Computed values

formula  space group  case  method  remark  result
Sr3CaMnO6  R-3c  (11-20) surface, ending in 2 Sr over 2 O  r2SCAN+U  -  Mn magnetic moment (topmost sites, within atomic spheres) 2.63 μ_B
CeMg2Ni9 (01-12) surface  #166  top layer 3 Ni, then Mg  DFT (r2SCAN)  -  Ni magnetic moment (topmost sites, within atomic spheres) 0.51 μ_B; Ce magnetic moment (topmost sites, within atomic spheres) 0.45 μ_B
NiPd3 (1 0 0) surface  #123  top layer a half-occupied layer of NiPd, then 2 Pd  DFT (r2SCAN)  -  Ni magnetic moment (topmost sites, within atomic spheres) 1.18 μ_B; Pd magnetic moment (topmost sites, within atomic spheres) 0.29 μ_B
Cs2Bi2MnS5  Pnma  (100) surface, ending in Cs over Cs and S  r2SCAN+rVV10  -  Mn magnetic moment (topmost sites, within atomic spheres) 4.11 μ_B
GdAl3 (10-11) surface  #166  top layer a half-occupied layer of GdAl, then Gd  DFT (r2SCAN)  -  Gd magnetic moment (topmost sites, within atomic spheres) 7.23 μ_B
MnTi2O4 (1 1 0) surface  #88  top layer a half-occupied layer of Mn, then O  r2SCAN+U  -  Mn magnetic moment (topmost sites, within atomic spheres) 4.17 μ_B
Bi12NiO20 (3 0 1) surface  #197  top layer Bi, then Bi and 3 O  DFT (r2SCAN)  -  O magnetic moment (topmost sites, within atomic spheres) 0.08 μ_B; Ni magnetic moment (topmost sites, within atomic spheres) 1.80 μ_B
TiFePt2 (1 0 1) surface  #139  top layer a half-occupied layer of Ti, then Pt  DFT (r2SCAN)  -  Ti magnetic moment (topmost sites, within atomic spheres) 0.78 μ_B
VCrB3  Cmcm  (001) surface, ending in VCrB3 over VCrB3  DFT (r2SCAN)  -  Cr magnetic moment (topmost sites, within atomic spheres) 2.37 μ_B
Sr2CuF6 (1 1 0) surface  #64  top layer a half-occupied layer of F, then Sr  DFT (r2SCAN)  -  Cu magnetic moment (topmost sites, within atomic spheres) 0.75 μ_B
MnPd2  Pnma  (100) surface, ending in Pd over MnPd  DFT (r2SCAN)  -  Mn magnetic moment (topmost sites, within atomic spheres) 4.27 μ_B
GdInO3  P63cm  (10-10) surface, ending in O over GdInO, O and GdInO3  DFT (r2SCAN)  -  Gd magnetic moment (topmost sites, within atomic spheres) 6.83 μ_B
VB2O4 (0 1 0) surface  #15  top layer VO2, then 2 B  r2SCAN+U  -  V magnetic moment (topmost sites, within atomic spheres) 2.14 μ_B
rhombohedral CuTi2S4 (0001) surface  -  top layer a half-occupied layer of Ti, then Cu and 3 S  DFT (r2SCAN)  -  Ti magnetic moment (topmost sites, within atomic spheres) 0.71 μ_B
Mg4W2O9 (1 0 0) surface  #15  top layer Mg2O, then 2 O and W2O2  r2SCAN+U  -  W magnetic moment (topmost sites, within atomic spheres) 0.39 μ_B
TmCr4Al8  I4/mmm  (110) surface, ending in half a plane of Cr over 2 Al  DFT (r2SCAN)  4f moments left out  Cr magnetic moment (topmost sites, within atomic spheres) 3.40 μ_B